Calculated properties

Compound, Case, Functional, Remark, "ε(+1/0) − E_VBM, Ge [eV]", "ε(0/-1) − E_VBM, Ge [eV]"
interstitial H near the interface of GeO2 on Ge(110), "2.4 Å into the Ge from interface 2, bonded to 2 Ge at charge +1, bonded to 1 Ge at charge -1", TASK, one site in one model; a metastable level in HSE06; the same calculation in HSE06 missed its lab check, 0.66, 0.01